Calculated properties

crystal  system  method  remark  result
interstitial hydrogen near the interface between Si4O5N2 and Si(001)  depth of 0.5 Å in amorphous Si4O5N2 from interface 1, 1 Si neighbor(s) in charge state +1, 1 Si neighbor(s) in charge state -1  HSE06  one site in one model  total spin moment in charge state +1 0.00 μB; distance from the H atom to its nearest bonded neighbor, Si, in the +1 charge state 1.478 Å; q_IAO(H), charge state +1 -0.12 e
N on Se's site in free-standing monolayer InSe  -  HSE06  such sites, shapes and spins missed their lab check  net spin polarization N_↑ − N_↓ in the -1 charge state 0.0 μB; d_NN(N–In), q = -1 2.10 Å; Bader (QTAIM) charge of the N atom, q = -1 -1.45 e
an O vacancy near the interface of amorphous Al2O3 on β-Ga2O3(-201)  1.9 Å into the amorphous Al2O3 from interface 2, at a site bonded to 3 Al  HSE06  one site in one model  total spin moment in charge state 0 0.00 μB; minimum Al–Al distance across the vacancy (q = 0) 2.77 Å
Cd-for-B substitution in a suspended h-BN monolayer  -  HSE06  such sites, shapes and spins missed their lab check  net spin polarization N_↑ − N_↓ in the +1 charge state 2 μB; d_NN(Cd–N), q = +1 2.12 Å; Bader (QTAIM) charge of the Cd atom, q = +1 1.21 e; net spin polarization N_↑ − N_↓ in the 0 charge state 1 μB; d_NN(Cd–N), q = 0 2.06 Å; Bader (QTAIM) charge of the Cd atom, q = 0 1.15 e
interstitial hydrogen near the interface between SiO2 and Si(001)  7.1 Å into Si from interface 1, 2 Si bonds at q = +1, 1 Si bonds at q = -1  HSE06  one site in one model; its depth differs with its charge  total spin moment in charge state -1 0.00 μB; distance from the H atom to its nearest bonded neighbor, Si, in the -1 charge state 1.692 Å; q_IAO(H), charge state -1 -0.24 e
vacancy of Cl in free-standing monolayer ZrNCl (β)  -  HSE06  a carrier spreads over the cell; such sites, shapes and spins missed their lab check  net spin polarization N_↑ − N_↓ in the 0 charge state 1 μB
tin on the gallium site with added fluorine near the interface of a-Al2O3 on a-InGaZnO4  within non-crystalline InGaZnO4, 0.6 Å from interface no. 1  HSE06  one site in one model  total spin moment in charge state 0 0.00 μB
interstitial H near the interface of SiO2 on Si0.75Ge0.25(110) strained to Si  8.5 Å into the Si0.75Ge0.25 from interface 2, bonded to 2 Si at charge +1, bonded to 1 Si at charge -1  HSE06  one site in one model  total spin moment in charge state 0 1 μB; distance from the H atom to its nearest bonded neighbor, Si, in the 0 charge state 1.593 Å; q_IAO(H), charge state 0 -0.12 e; Hirshfeld spin moment of the Ge atom carrying the most spin, charge state 0 0.22 μB